DFT results

GGA-PBEsol gives O3 Si1 Zn1 (Ibam) ([010] axis strained uniaxially by +1%) a directionally averaged hole effective mass (harmonic mean) of 1.597 mₑ, an E_strain of 0.134 meV atom⁻¹ and a σ_uniaxial (tensile > 0) of 0.390 GPa.